theta-Al2O3 in C2/m, vacancy of Al, charge +2, spin 3/2, on the Al site with 4 O at a mean 1.77 Å, about C1 symmetry, nucleus: O with 3 Al at 1.79 to 1.93 Å, 4.73 Å from the atom with the most spin by HSE06 (remark: a lower, rearranged state exists; the state is in doubt; the ground state is unsure) => net p spin on the atom (in its PAW sphere) 0.387 electrons
*CH3Cl → *CH3 + *Cl on NiSi2(111) (Si-terminated) by harmonic transition-state theory on RPBE//rev-vdW-DF2 (remark: the reactant is unbound in this method, so this means little) => log10 of the forward rate constant in s⁻¹ (200 °C) 0.8, log10 of the forward rate constant in s⁻¹ (300 °C) 2.7, log10 of the forward rate constant in s⁻¹ (400 °C) 4.0
CsCl-type ScAl(110) with a flat, clean surface, primitive surface cell by r2SCAN (remark: not checked against measurements; the bare face reconstructs in a wider cell) => fraction of electrons reflected into another band 0.00
reduced-density amorphous InGaZnO4 (ρ = 5.24 g cm⁻³), O atom (bonded to 3 In and 1 Ga; 3.10 Å from the defect) at an O vacancy holding one H (charge +1; as H on metal; the missing O was bonded to 1 In, 1 Ga and 1 Zn; nearest metals Zn at 1.9 Å, In at 2.2 Å, Zn at 2.7 Å, Ga at 2.9 Å and In at 3.2 Å) by r2SCAN (remark: not checked against measurements; a learned potential made the glass; without the cell's charged background, about 0.2 eV higher per unit of positive charge; with the core hole its sign may differ) => initial-state O 1s binding-energy shift (relative to its element's mean in the defect-free film) 0.46 eV, initial-state O 1s binding-energy shift (relative to the same atom without the defect) 0.11 eV
breakdown of Mo(CH2CHCHCH2)(CH2CHCHCH) already adsorbed on molybdenum (110) into Mo(CH2CHCHCH2)* and CH2CHCHCH* by harmonic transition-state theory on RPBE//rev-vdW-DF2 => log10 of the forward rate constant in s⁻¹ (200 °C) 3.1, log10 of the forward rate constant in s⁻¹ (300 °C) 4.7, log10 of the forward rate constant in s⁻¹ (400 °C) 5.8, log10 of the backward rate constant in s⁻¹ (300 °C, per site at unit coverages) 3.6
ruthenium (10-11) surface with adsorbed Al(CH3), 0.93 nm² cell by optB88-vdW//rev-vdW-DF2 (remark: not checked against measurements; at best metastable in rev-vdW-DF2; a forced packing, past saturation) => mean formation energy per adsorbate (11.9 per nm², against Al(s), CH4(g) and H2(g)) -0.65 eV, mean formation energy per adsorbate (13.0 per nm², against Al(s), CH4(g) and H2(g)) -0.40 eV
the reaction ScCl3* + H* → ScCl2* + HCl* on Al/Sc-terminated Al3Sc(111) by optB88-vdW//rev-vdW-DF2 (remark: this method puts whole depositions too far uphill) => reaction energy (each species adsorbed separately) 2.55 eV
amorphous SiO2 surface with an OH density of 4.1 nm⁻², reaction O-[C3H9Si]* + MoOF4 → O-MoOF3* + [C3H9Si]F at a full inhibitor layer of (dimethylamino)trimethylsilane (bound by SiMe3(NMe2) + H* → SiC3H9* + C2H7N; 2.8 per nm²), 1.45 nm² cell, gas at 10 Pa by transition-state theory on HSE06-D3(BJ)//r2SCAN+rVV10 (remark: not checked against measurements; one patch of a glass that a learned potential made; the separated products may be too high; the slab has a lower form; with estimated vibrations) => Arrhenius activation energy of desorption of the gaseous product (400 °C) 0.81 eV, log10 of the rate constant of desorption of the gaseous product in s⁻¹ (400 °C) 12.9
tetragonal RbIn4 in I4/mmm, no. 139, r2SCAN structure by r2SCAN+SOC + Boltzmann transport with a constant mean free path (remark: not checked against measurements) => transverse orbital magnetoresistance Δρ/ρ (averaged over three axes, with field times mean free path at 100 T nm) 3.2 %, transverse orbital magnetoresistance Δρ/ρ (averaged over three axes, with field times mean free path at 1000 T nm) 84 %, longitudinal orbital magnetoresistance Δρ/ρ (averaged over three axes, with field times mean free path at 100 T nm) 1.2 %, longitudinal orbital magnetoresistance Δρ/ρ (averaged over three axes, with field times mean free path at 1000 T nm) 19 %
amorphous HfO2 on amorphous Al2O3, O atom (bonded to 1 Al at 1.83 Å and 3 Hf at 2.12 to 2.30 Å; 2.6 Å from the defect's centre; 0.6 Å into the amorphous HfO2 from the interface) at an O vacancy (charge -2; 0.5 Å into the amorphous Al2O3 from the interface) in a stack by HSE06 (remark: one small model of the interface) => intrinsic-atomic-orbital (IAO) charge of O (ground state) -0.79 e
the reaction SiI4* → SiI3* + I* on Si/Ti-terminated C54-TiSi2(131) (axes a < b < c) by optB88-vdW//rev-vdW-DF2 (remark: the same calculation in rev-vdW-DF2 missed its lab check; it probably has a faster way to split; no saddle, as the path falls straight to the products; a reactant or product has no intact minimum) => energy of the proposed path's top relative to the gas-phase reactant -3.02 eV
the aqueous cleavage of the Si-O bond of Si(OH)F2-OSiH3 (a cluster model of SiO2) by F⁻, 6 further explicit waters, etchant at 1 mol/L, associative path by ωB97M-V/SMD//B3LYP-D4 (remark: this method missed its lab check; in ωB97M-V/SMD it lies below a neighboring minimum, so is no barrier from that side) => Gibbs energy of the first transition state relative to the separated reactants (Si-F forms, 25 °C) 4.6 kJ/mol, Gibbs energy of the third transition state relative to the separated reactants (H transfer, 25 °C) 23.0 kJ/mol, Gibbs energy of the fourth transition state relative to the separated reactants (H transfer, 25 °C) 25.6 kJ/mol
gaseous HfCl(OH), name: chloro(hydroxo)hafnium by binary-encounter-Bethe (BEB) theory on Hartree-Fock orbitals with an ωB97M-V threshold (remark: not checked against measurements; Hartree-Fock's electronic state may differ from DFT's; the spin-orbit correction may lower a closed shell slightly too much) => electron-impact ionization rate coefficient (Maxwellian electrons, kT = 2 eV) 8.5e-16 m³/s, electron-impact ionization rate coefficient (Maxwellian electrons, kT = 3 eV) 4.5e-15 m³/s, electron-impact ionization rate coefficient (Maxwellian electrons, kT = 5 eV) 2.1e-14 m³/s, electron-impact ionization rate coefficient (Maxwellian electrons, kT = 10 eV) 8.5e-14 m³/s
non-crystalline In–Ga–Zn oxide with [In]:[Ga]:[Zn] = 1:1:4, O atom (bonded to 2 In and 1 Ga; 3.95 Å from the defect) at interstitial H (charge -1; as a hydroxyl; nearest metals Zn at 2.3 Å, In at 2.6 Å, Ga at 2.7 Å, In at 2.8 Å and Ga at 2.8 Å) by r2SCAN (remark: such values missed their lab check; a learned potential made the glass; it may ionize in a larger cell; metals trap two of the electrons, and in HSE06 such forms are almost never as stable as charge +1) => quadrupole coupling C_Q of ¹⁷O 3.76 MHz, field-gradient asymmetry η 0.59
SiCl2N(CH3)2* ⟶ SiClN(CH3)2* + Cl* at the Si-terminated (011) facet of PtSi (lattice constants b < a < c) by harmonic transition-state theory on rev-vdW-DF2 (remark: this method missed its lab check on barriers) => log10 of the forward rate constant in s⁻¹ (200 °C) 7.7, log10 of the forward rate constant in s⁻¹ (300 °C) 8.7, log10 of the forward rate constant in s⁻¹ (400 °C) 9.4, log10 of the backward rate constant in s⁻¹ (300 °C, per site at unit coverages) 4.9
zinc-blende Ge0.5Si0.5, Pt_Ge by DD-RSH-CAM (remark: spin-orbit coupling matters here, and is left out; less sure for a partly filled d or f shell; a charge may not be stable) => transition level above valence band (-1/-2) 1.00 eV, transition level below conduction band (-1/-2) 0.00 eV
Si(100)-(2×1) slab fully H-capped at the dimers, one H per dimer atom, etch step (*Si)2(*SiH)SiF + HCl(g) → (*Si)(*SiH)SiClF + *SiH (HCl breaking the Si-Si back bond), 1.18 nm² cell by RPBE//r2SCAN+rVV10 (remark: r2SCAN+rVV10 missed its lab check on barriers) => activation barrier (from the adsorbed state) 1.57 eV, transition-state energy (relative to the separated reactants) 1.67 eV, reverse barrier 1.57 eV, overall barrier (largest rise from any state to a later one) 1.67 eV
sublimation In2(C7H10F6NO2)2(Me)4(s) → In2(C7H10F6NO2)2(Me)4(g) (C7H10F6NO2 has SMILES COCCNCC([O-])(C(F)(F)F)C(F)(F)F), molecular crystal, space group P21/c, 2 formula units per primitive cell by r2SCAN-D4//rev-vdW-DF2 (remark: the same calculation in rev-vdW-DF2 missed its lab check on differences between like compounds) => static sublimation energy (no vibrations) 151.7 kJ/mol, sublimation enthalpy at 298 K 145.1 kJ/mol, D4 dispersion part of the static sublimation energy 90.4 kJ/mol
gas-phase abstraction Ir(EtCp)(chd) + H → Ir(cyclo[C(CHCH3)CHCHCHCH])(chd) + H2, chd: 1,3-cyclohexadiene by ωB97X-D3(BJ) => Hirshfeld charge on the Ir in the first product 0.16 e, H-H distance (new bond in the second product) 0.76 Å, H-H Mayer bond order (new bond in the second product) 1.00
4H-Ag in P63/mmc, no. 194, (0001) top surface, current along [11-20], single crystal with fully diffuse surfaces by r2SCAN + a Boltzmann size-effect model (remark: not checked against measurements) => square-wire resistivity at 295 K (5 nm wide) 13.4 μΩ cm, square-wire resistivity at 295 K (10 nm wide) 8.03 μΩ cm, square-wire resistivity at 295 K (20 nm wide) 5.19 μΩ cm
bare W(110), reaction SiH(NMe2)3 → Si(NMe2)3* + H* (SiH(NMe2)3 = tris(dimethylamino)silane) at a full inhibitor layer of (dimethylamino)trimethylsilane (bound by SiMe3(NMe2) → SiC5H14N* + ½ H2; 2.0 per nm²), 1.48 nm² cell by optB88-vdW//r2SCAN+rVV10 (remark: not checked against measurements; a product has no bond to the surface, and might desorb; other bonds change too) => reaction energy (from the separated reactants to the adsorbed products) -2.13 eV
Si2H6 adsorbed on Si-terminated tetragonal WSi2(112) by detailed balance with unit sticking on rev-vdW-DF2 (remark: this method missed its lab check on binding energies) => log10 of the desorption rate constant in s⁻¹ (200 °C) 11.4, log10 of the desorption rate constant in s⁻¹ (300 °C) 12.0, log10 of the desorption rate constant in s⁻¹ (400 °C) 12.3
gaseous W(CO)4(CNMe), name: tetracarbonyl(methyl isocyanide)tungsten by ωB97M-V//ωB97X-D3(BJ) (remark: not checked against measurements) => vertical electron affinity 1.29 eV, adiabatic electron affinity 1.59 eV, anion vertical detachment energy 2.09 eV
aluminum and niobium co-doped HfO2, monoclinic P21/c polymorph, 6.25% and 6.25% of cation sites respectively, clamped to the polar phase's (001) plane at +2% biaxial strain, in its own lowest orientation, one quasi-random Hf28Al2Nb2O64 cell by r2SCAN+rVV10 => effective coordination number of Al 5.3, mean bond length of Al 1.942 Å, effective coordination number of Hf 6.6, mean bond length of Hf 2.117 Å, effective coordination number of Nb 6.4, mean bond length of Nb 2.036 Å